Simulation summary

Crystal, Functional, Energy from the start [eV]
"Si: silicon with 1 C and 1 Si added, in charge state +2, structure 4783ab", PBEsol, 0.03
"HfO2: the (−111) surface of monoclinic HfO2 with 4 H added and 1 O removed, structure b19e5a", PBEsol, -1.62